With transition-state theory on HSE06-D3(BJ)//r2SCAN+rVV10 with a ωB97M-V cluster correction, we obtain for the etch step (*Ge)2(*GeH)GeH + NH3(g) → (*Ge)2GeH(NH2) + *GeH2 (NH3 breaking the Ge-Ge dimer bond) on H-terminated Ge(100)-(2×1) (one H per dimer atom) (supercell cross-section 1.28 nm²) (remark: r2SCAN+rVV10 missed its lab check on barriers) a log10 of the rate of crossing the barrier in s⁻¹ (from the gas at 1 Torr, per free site, 25 °C) of -13.9, a log10 of the rate of crossing the barrier in s⁻¹ (from the gas at 1 Torr, per free site, 250 °C) of -6.5, a log10 of the rate of crossing the barrier in s⁻¹ (from the gas at 1 Torr, per free site, 600 °C) of -2.4, a log10 of the rate constant of crossing the barrier in s⁻¹ (from the adsorbed state, 25 °C) of -8.1 and a log10 of the rate constant of crossing the barrier in s⁻¹ (from the adsorbed state, 250 °C) of 0.4. With transition-state theory on RPBE//r2SCAN+rVV10, we obtain for the etch step (*O)(*Si)(*SiCl)SiCl + Cl2(g) → (*O)(*Si)SiCl2 + *SiCl2 (Cl2 breaking the Si-Si dimer bond; O inserted in one of its back bonds) on Cl-terminated Si(100)-(2×1) (one Cl per dimer atom) (supercell cross-section 1.18 nm²) (remark: r2SCAN+rVV10 missed its lab check on barriers; a lower path may exist) a log10 of the rate of crossing the barrier in s⁻¹ (from the gas at 1 Torr, per free site, 25 °C) of -18.1, a log10 of the rate of crossing the barrier in s⁻¹ (from the gas at 1 Torr, per free site, 250 °C) of -9.3 and a log10 of the rate of crossing the barrier in s⁻¹ (from the gas at 1 Torr, per free site, 600 °C) of -4.4.